Computed values

crystal, system, functional, remark, N↑ − N↓ in the atom's Voronoi cell [electrons]
Si-I, "Zn_{Si} center, charge 0, spin 1, about C3v symmetry, nucleus: Si with 1 Zn at 2.34 Å and 3 Si at 2.34 Å, 2.34 Å from the atom with the most spin", r2SCAN on HSE06 geometries, the ground state is unsure; sensitive to the k-mesh, 0.011
3C-SiC, "O_{C}-V_{Si}, 3C polytype, charge 0, spin 1, about C3v symmetry, nucleus: C with 4 Si at 1.88 to 1.91 Å, 2.98 Å from the atom with the most spin, mean of 3 alike", r2SCAN on HSE06 geometries, -, 0.026